First-principles data

gaseous Ga(Me)3 (from the crystal with space group C2/c, 8 formula units per primitive cell) was studied in rev-vdW-DF2, where its lowest vibrational frequency in the harmonic approximation equals 14 cm-1. Within rev-vdW-DF2, gaseous Ba(C14H23)2(thf) (C14H23 has SMILES CC(C)c1cc(C(C)C)c(C(C)C)[cH-]1) (from the crystal with space group C2/c, 2 formula units per primitive cell, hypothetical packing copied from the Sr analogue) is found to have a lowest vibrational frequency in the harmonic approximation of 13 cm-1.